Calculated properties

We ran hybrid DFT (HSE06) on In2USnBr8 (P-1) and found that its calculated smallest direct band-gap energy Eg,dir is 2.05 eV.

We ran hybrid DFT (HSE06) on MgSn2Te4 (#12) and found that its calculated smallest direct band-gap energy Eg,dir is 0.62 eV, its calculated band gap including spin-orbit coupling is 0.19 eV and its calculated minimum direct band gap with spin-orbit coupling is 0.56 eV.

We ran hybrid DFT (HSE06) on Ag2Mn3O12V3 (#15) and found that its calculated smallest direct band-gap energy Eg,dir is 1.22 eV.

We ran hybrid DFT (HSE06) on NaO6P2Tl (#15) and found that its calculated smallest direct band-gap energy Eg,dir is 5.76 eV, its calculated band gap including spin-orbit coupling is 5.19 eV and its calculated minimum direct band gap with spin-orbit coupling is 5.47 eV.